Calculated properties

Within r2SCAN, Mg12Zn6Ga (#148) is found to have a plasma energy of 5.83 eV, a √⟨v_F²⟩ of 8.70 ×10⁵ m/s, a ρ0λ product of 13.4 ×10⁻¹⁶ Ω m², a lowest Drude plasma frequency of 5.73 eV, an ωp,max of 6.01 eV and a ρλ product along the best axis of 12.5 ×10⁻¹⁶ Ω m².
La2Ag3Ga (#44) was studied in r2SCAN, where its plasma energy equals 3.21 eV, its √⟨v_F²⟩ equals 3.94 ×10⁵ m/s, its ρ0λ product equals 19.9 ×10⁻¹⁶ Ω m², its lowest Drude plasma frequency equals 2.58 eV, its ωp,max equals 3.66 eV and its ρλ product along the best axis equals 15.3 ×10⁻¹⁶ Ω m².